First-principles data

## LaZnAl$_2$Si (I4mm), Hf$_{La}$, 1 in 9
AM05 results
DOS near E$_F$ (about ±0.4 eV): 0.471 states/eV per atom

## MgLa$_2$Zn$_4$Si$_3$ (P$\bar{4}$m2)
r2SCAN+SOC results
DOS near E$_F$ (about ±0.4 eV): 0.297 states/eV per atom

## Pt$_2$NiAl$_3$ (R3m), V$_{Pt}$[0] (next to 5 Al and 3 Ni), 24-atom cell
r2SCAN results
DOS near E$_F$ (about ±0.4 eV): 0.519 states/eV per atom

## Zr$_2$Ti$_3$NbN$_6$ (Pm)
r2SCAN+SOC results
DOS near E$_F$ (about ±0.4 eV): 0.387 states/eV per atom